Within SevenNet-l3i5 (machine-learned potential), Cu2SnO4 (Fd-3m) is found to have an elastic constant C11 of 147.8 GPa, an elastic constant C12 of 173.0 GPa and an elastic constant C44 of 52.72 GPa. Mn2HF (P-4m2) was studied in MACE-MPA-0 (machine-learned potential) (remark: doubtful: it relaxed to a cell whose proportions differ from the given one's by over 8%), where its elastic constant C11 equals 40.40 GPa, its elastic constant C12 equals 17.68 GPa, its elastic constant C13 equals 31.11 GPa, its elastic constant C33 equals 121.8 GPa and its elastic constant C44 equals -135.3 GPa. Within PET-OMat-S (machine-learned potential), MnRhNiPb (F-43m) is found to have an elastic constant C11 of 102.2 GPa, an elastic constant C12 of 142.0 GPa and an elastic constant C44 of 49.19 GPa. cuprite-type Ag2O was studied in vdW-DF-C09, where its elastic constant C11 equals 84.80 GPa, its elastic constant C12 equals 87.96 GPa and its elastic constant C44 equals -5.56 GPa. Within GGA-PBEsol, AuAg2Sn (Fm-3m) (remark: doubtful: the cell is unstable against strain in DFT) is found to have an elastic constant C11 of 96.08 GPa, an elastic constant C12 of 112.8 GPa and an elastic constant C44 of 41.57 GPa. Within PET-MAD-S 1.6 (machine-learned potential), Zn5S4Te (R-3m) is found to have an elastic constant C11 of 14.11 GPa, an elastic constant C12 of 197.0 GPa, an elastic constant C13 of 54.33 GPa, an elastic constant C33 of 153.1 GPa and an elastic constant C44 of -23.67 GPa. Within GGA-PBEsol, Na2O (Pn-3m) (on the lattice of Ag2O) is found to have an elastic constant C11 of 48.92 GPa, an elastic constant C12 of 70.46 GPa and an elastic constant C44 of 6.80 GPa. InB2N2P (P3m1) was studied in r²SCAN (remark: doubtful: the cell is unstable against strain in DFT), where its elastic constant C11 equals -149.9 GPa, its elastic constant C12 equals 540.6 GPa, its elastic constant C13 equals 90.48 GPa, its elastic constant C33 equals 476.7 GPa and its elastic constant C44 equals 71.47 GPa. CoMo (Pm-3m) was studied in MACE-MPA-0 (machine-learned potential) (remark: not the ground state), where its elastic constant C11 equals 131.8 GPa, its elastic constant C12 equals 272.3 GPa and its elastic constant C44 equals 80.71 GPa. Within PET-MAD-S 1.6 (machine-learned potential), SrHfS3 (P3m1) is found to have an elastic constant C11 of 71.74 GPa, an elastic constant C12 of 85.25 GPa, an elastic constant C13 of 56.65 GPa, an elastic constant C33 of 76.81 GPa and an elastic constant C44 of 41.18 GPa. CsZn2Al2 (I4/mmm) was studied in PET-OMat-S (machine-learned potential), where its elastic constant C11 equals 51.45 GPa, its elastic constant C12 equals 16.62 GPa, its elastic constant C13 equals 24.10 GPa, its elastic constant C33 equals 35.28 GPa and its elastic constant C44 equals -8.73 GPa. Within GGA-PBEsol, zincblende PbSe (remark: doubtful: the cell is unstable against strain in DFT) is found to have an elastic constant C11 of 35.94 GPa, an elastic constant C12 of 33.68 GPa and an elastic constant C44 of -7.66 GPa. Within PET-OMat-S (machine-learned potential), KGaSe2 (I-42d) is found to have an elastic constant C11 of 55.29 GPa, an elastic constant C12 of 18.86 GPa, an elastic constant C13 of 17.78 GPa, an elastic constant C33 of 21.11 GPa and an elastic constant C44 of 12.93 GPa. In2LiGe (F-43m) was studied in PET-OMAD-S (machine-learned potential), where its elastic constant C11 equals 31.87 GPa, its elastic constant C12 equals 49.67 GPa and its elastic constant C44 equals 2.79 GPa. InBN2 (P3m1) was studied in PET-OMAD-S (machine-learned potential) (remark: doubtful: the cell is unstable against strain in DFT), where its elastic constant C11 equals 104.5 GPa, its elastic constant C12 equals 244.0 GPa, its elastic constant C13 equals 110.1 GPa, its elastic constant C33 equals 546.0 GPa and its elastic constant C44 equals 62.24 GPa. Within CHGNet 0.3.0 (machine-learned potential), Fe (Fm-3m) is found to have an elastic constant C11 of 30.45 GPa, an elastic constant C12 of 51.86 GPa and an elastic constant C44 of 67.41 GPa. SbTaC2 (R3m) was studied in r2SCAN+rVV10 (remark: doubtful: the cell is unstable against strain in DFT), where its elastic constant C11 equals 227.3 GPa, its elastic constant C12 equals 85.81 GPa, its elastic constant C13 equals 4.40 GPa, its elastic constant C33 equals 33.33 GPa and its elastic constant C44 equals -8.40 GPa. Within r²SCAN, Cu2Se (Pn-3m) is found to have an elastic constant C11 of 55.60 GPa, an elastic constant C12 of 58.34 GPa and an elastic constant C44 of 0.55 GPa. Within PET-OMat-S (machine-learned potential), CuZnH3 (Pm-3m) (remark: doubtful: the cell is unstable against strain in DFT) is found to have an elastic constant C11 of 73.77 GPa, an elastic constant C12 of 70.52 GPa and an elastic constant C44 of -36.50 GPa. SrCeO3 (P3m1) was studied in MACE-MPA-0 (machine-learned potential), where its elastic constant C11 equals 144.6 GPa, its elastic constant C12 equals 115.2 GPa, its elastic constant C13 equals 62.58 GPa, its elastic constant C33 equals 111.2 GPa and its elastic constant C44 equals 52.15 GPa. Within PET-OMAD-S (machine-learned potential), AgBS2 (R3m) is found to have an elastic constant C11 of 66.74 GPa, an elastic constant C12 of 67.94 GPa, an elastic constant C13 of 70.94 GPa, an elastic constant C33 of 234.4 GPa and an elastic constant C44 of 16.72 GPa. Within MACE-MPA-0 (machine-learned potential), SbBa3 (Fm-3m) is found to have an elastic constant C11 of 0.87 GPa, an elastic constant C12 of 19.66 GPa and an elastic constant C44 of -9.94 GPa. Within GGA-PBE, body-centered cubic Ru (remark: doubtful: the cell is unstable against strain in DFT) is found to have an elastic constant C11 of 48.72 GPa, an elastic constant C12 of 399.0 GPa and an elastic constant C44 of 172.6 GPa. Within PET-OMat-S (machine-learned potential), CdZnNI (R3m) is found to have an elastic constant C11 of 99.74 GPa, an elastic constant C12 of 45.05 GPa, an elastic constant C13 of 12.91 GPa, an elastic constant C33 of 36.03 GPa and an elastic constant C44 of -29.47 GPa. AlB2-type CaSi2 (P6/mmm) was studied in PBE+D3(BJ) (remark: doubtful: the cell is unstable against strain in DFT), where its elastic constant C11 equals 77.52 GPa, its elastic constant C12 equals 114.2 GPa, its elastic constant C13 equals 31.35 GPa, its elastic constant C33 equals 86.98 GPa and its elastic constant C44 equals 47.24 GPa. Within GGA-PBEsol, Ni2InBi (P4mm) (remark: doubtful: the cell is unstable against strain in DFT) is found to have an elastic constant C11 of 116.4 GPa, an elastic constant C12 of 98.93 GPa, an elastic constant C13 of 86.28 GPa, an elastic constant C33 of 168.7 GPa and an elastic constant C44 of -41.24 GPa. Within GGA-PBE, Ta2C (Fd-3m) (remark: doubtful: the cell is unstable against strain in DFT) is found to have an elastic constant C11 of 184.8 GPa, an elastic constant C12 of 271.1 GPa and an elastic constant C44 of 34.69 GPa. Within LDA, Rb2PtGe2 (P-3m1) (remark: doubtful: the cell is unstable against strain in DFT) is found to have an elastic constant C11 of 16.96 GPa, an elastic constant C12 of 16.60 GPa, an elastic constant C13 of 3.56 GPa, an elastic constant C33 of 220.0 GPa and an elastic constant C44 of -2.53 GPa. L21 Ru2FeSn was studied in GGA-PBE, where its elastic constant C11 equals 280.4 GPa, its elastic constant C12 equals 151.2 GPa, its elastic constant C44 equals 101.9 GPa, its Poisson's ratio (Hill average) equals 0.309, its longitudinal speed of sound in a polycrystal equals 5.501 km/s and its transverse speed of sound in a polycrystal equals 2.890 km/s. Within PET-OMat-S (machine-learned potential), CdTiBi2 (R-3m) is found to have an elastic constant C11 of 50.51 GPa, an elastic constant C12 of 41.79 GPa, an elastic constant C13 of 41.15 GPa, an elastic constant C33 of 64.51 GPa and an elastic constant C44 of 13.75 GPa. Ni2Ga2N (P4/mmm) was studied in SevenNet-0 (machine-learned potential), where its elastic constant C11 equals 283.8 GPa, its elastic constant C12 equals 125.7 GPa, its elastic constant C13 equals 102.1 GPa, its elastic constant C33 equals 372.5 GPa and its elastic constant C44 equals -2.59 GPa. Within MACE-MPA-0 (machine-learned potential), InAlBN3 (P3m1) is found to have an elastic constant C11 of -6640 GPa, an elastic constant C12 of 6998 GPa, an elastic constant C13 of 95.01 GPa, an elastic constant C33 of 387.3 GPa and an elastic constant C44 of -124.9 GPa.